Simulation summary

Crystal, Space group, Functional, Result
Np3RbCs2O12, R-3m, r2SCAN shifted to the HSE06 gap, refractive index at long wavelengths 2.04; electronic permittivity 4.18; refractive index at 589 nm 2.16; birefringence at long wavelengths 0.124; birefringence at 589 nm 0.223; Abbe number 10
PdIBr, P2_1/c, r2SCAN with spin–orbit coupling, valence spin splitting 0.00 meV; valence spin splitting coefficient α 0.00 eV Å; conduction spin splitting 0.00 meV; conduction spin splitting coefficient α 0.00 eV Å
Sn2Ga2La5, Cmce, r2SCAN, net moment 0.0 μB per atom
Sr3Rh2Cu, R-3c, r2SCAN, absorption of a small sphere in water (400 to 700 nm) 21 μm²/μm³; absorption of a small sphere in water (700 to 1350 nm) 5.8 μm²/μm³
V3AlO6, C2, r2SCAN+U, mean Bader basin volume (Al) 3.8 Å³; mean Bader basin volume (V) 7.8 Å³; mean Bader basin volume (O) 13.2 Å³
Ga2Zn15Ba2, R-3m, r2SCAN, mean Bader basin volume (Ba) 24.7 Å³; mean Bader basin volume (Zn) 16.5 Å³; mean Bader basin volume (Ga) 18.1 Å³
Mg2Pt9Au, P4/mmm, r2SCAN, colour CIELAB (L*) 85; colour CIELAB (a*) 1; colour CIELAB (b*) 3; colour CIELAB (C*) 3
NiCo2, I4_1/amd, r2SCAN, volume 11 Å³ per atom
PaErCa2Sb4, P2/m, r2SCAN+rVV10, mean electron mass 0.46 electron masses
Ga2ZnPdSc4, R-3m, r2SCAN, "electrons per atom (filled shells, Ga 4s) 1.3; band centre from the Fermi level (filled shells, Ga 4s) -6.68 eV; electrons per atom (filled shells, Ga 4p) 2.9; band centre from the Fermi level (filled shells, Ga 4p) -2.35 eV"
C16H6CuN8, P-1, r2SCAN+rVV10, states at the Fermi level 0.086 per eV per atom
KH2PO3S, Cm, r2SCAN, energy of formation -1.6 eV per atom